Compound, Symmetry, System, Method, Remark, Result, experiment
BaP2, I41/amd, -, PET-MAD-S 1.6 (machine-learned potential), -, lowest zone-centre optic mode frequency (negative when imaginary) 65.15 1/cm, -
WN2, P-6m2, ε_biax = +2.4% in the (10-10) plane, HSE06, -, "calculated direct gap E_g,dir 1.746 eV", -
ordered LuIn0.5Ga0.5N2, Amm2, -, PBEsol, doubtful, reciprocal of the direction-averaged inverse hole effective mass 1.162 m₀, -
Sr2IrO3, Immm, at the lattice parameters of Ba2IrO3, r2SCAN, -, DOS near E_F (about ±0.2 eV) 0.265 states/eV per atom, -
Si2Se, Cmcm, at 2 GPa, HISS, doubtful, "calculated direct gap E_g,dir 0.654 eV", -
CdHgZn2Se4, R3m, -, r2SCAN, -, E_form -0.6 eV/atom, -
IrCo2Al3, Cmmm, -, PET-OMat-S (machine-learned potential), -, cell volume per atom 12 A^3/atom, -
zincblende BN, -, uniaxial [001] strain of +1%, HSE06, -, calculated energy gap 5.8 eV, "unstrained BN (zincblende, F-43m): band gap 6.4 eV (300 K, indirect)"